Simulation summary

Within PBE+D3(BJ), trigonal ordered InSe0.75S0.25 (P3m1) (ε_biax = +1% in the (0001) plane) is found to have a strain energy Es of 1.008 meV/atom and an average in-plane stress (σxx + σyy)/2 (tensile > 0) of 0.744 GPa.